hafnium dioxide (Pca2_1), tantalum atom occupying a hafnium lattice site (TaHf), spin magnetic moments of 1 and 0 μB in charge states -4 and -5, respectively by DD-r²SCAN + one-dimensional multiphonon theory with HSE06 coupling (remark: an unsure charge correction; the repulsion is overstated; such values missed their lab check badly, and real capture can be far faster) → electron capture cross section by direct multiphonon emission at 300 K for the defect in charge state -4 4.4e-22 cm²
β-Si3N4 (P63/m), interstitial Au, net spin 1 μB at charge 0 and 0 μB at charge -1 by r²SCAN + one-dimensional multiphonon theory with HSE06 coupling (remark: other routes probably dominate; such values missed their lab check badly, and real capture can be far faster) → σp (direct multiphonon, 300 K, q = -1) 5.3e-20 cm²
wurtzite GaN (P63mc), Fe on Ga's site, net spin 5 μB at charge 0 and 4 μB at charge -1 by HSE06 + one-dimensional multiphonon theory (remark: this level is far from its measurements; other routes probably dominate; such values missed their lab check badly, and real capture can be far faster) → electron capture cross section by direct multiphonon emission at 300 K for the defect in charge state 0 4.2e-20 cm², electron capture cross section by direct multiphonon emission at 150 K for the defect in charge state 0 6.3e-20 cm², electron capture cross section by direct multiphonon emission at 450 K for the defect in charge state 0 3.2e-20 cm², Cn (300 K, direct multiphonon capture, defect charge q = 0 before capture) 1.1e-12 cm³/s, activation energy of the electron capture cross-section near 300 K, charge state 0 -0.02 eV
4H-SiC (P63mc), interstitial Fe, net spin 3 μB at charge +1 and 2 μB at charge 0, in a metastable form at charge 0 by DD-r²SCAN + one-dimensional multiphonon theory with HSE06 coupling (remark: other routes probably dominate; depends on where the coupling is taken; such values missed their lab check badly, and real capture can be far faster) → electron capture cross section by direct multiphonon emission at 300 K for the defect in charge state +1 2.8e-20 cm²